DFT results

Q: What does r2SCAN ΔSCF on r2SCAN+rVV10 geometries give for a C atom (in C5H9O2; bonded to H and 2 C) of reacted acetylacetone (enol) (turned into C5H9O2 (with H from the slab, on Si)) on Si(100)-(2×1), with one H on each dimer atom (coverage 0.85 per nm²) (remark: other products may be lower)?
A: The BE(C 1s) relative to E_vac of the surface prior to adsorption (single-line experimental calibration) is 288.33 eV.

Task: estimate the transition-state theory with Eckart tunneling on r2SCAN-D4//ωB97X-D3(BJ) result for the gas-phase silylation Pt(CH3)3Cp + SiH4 → Pt(SiH3)(CH3)3 + CpH (remark: not checked against measurements).
Answer: log₁₀ of the rate coefficient in cm³ molecule⁻¹ s⁻¹ at 100 °C in the high-pressure limit -29.9, log₁₀ of the rate coefficient in cm³ molecule⁻¹ s⁻¹ at 200 °C in the high-pressure limit -26.7, log₁₀ of the rate coefficient in cm³ molecule⁻¹ s⁻¹ at 300 °C in the high-pressure limit -24.5 and log₁₀ of the rate coefficient in cm³ molecule⁻¹ s⁻¹ at 400 °C in the high-pressure limit -22.9